Computed values

Ta3W (Immm), (011) surface | r²SCAN | surface energy per unit area 3.03 J m⁻²
ThCu<sub>5</sub>Sb<sub>3</sub> (P4/nmm, No. 129) | r2SCAN+rVV10 | average volume per atom 18.2 Å^3/atom